{"formula": "Sc₂V", "sg": "P6̄m2, hexagonal", "case": "(112̄0)-oriented surface, t_film = 11.7 Å", "xc": "DFT (PBEsol)", "magnetization M [Bohr magnetons per atom]": 0.5}
{"formula": "NbMn", "sg": "Cmmm, orthorhombic", "case": "(010)-oriented surface, t_film = 11.3 Å", "xc": "DFT (PBE)", "magnetization M [Bohr magnetons per atom]": 0.4}
{"formula": "FeB-type MnB", "sg": "Pnma", "case": "(001) surface, 8.1 Å film", "xc": "DFT (LDA)", "magnetization M [Bohr magnetons per atom]": 0.7}
{"formula": "C2/c clinoferrosilite (FeSiO₃)", "case": "(001)-oriented surface, t_film = 9.9 Å", "xc": "DFT (PBE)", "magnetization M [Bohr magnetons per atom]": 0.8}
{"formula": "Cr₂SbTe", "sg": "P6̄m2, hexagonal", "case": "(112̄0)-oriented surface, t_film = 8.0 Å", "xc": "DFT (PBEsol)", "magnetization M [Bohr magnetons per atom]": 1.6}
{"formula": "Fe5PtNi4", "sg": "Pmmm", "case": "(110) surface, 6.3 Å film", "xc": "DFT (r2SCAN)", "magnetization M [Bohr magnetons per atom]": 1.8}
{"formula": "NdMn₆SiGe₅", "sg": "P6̄m2, hexagonal", "xc": "DFT (PBE)", "magnetization M [Bohr magnetons per atom]": 1.1}
{"formula": "CrI3", "case": "sheet", "xc": "revPBE", "magnetization M [Bohr magnetons per atom]": 0.8}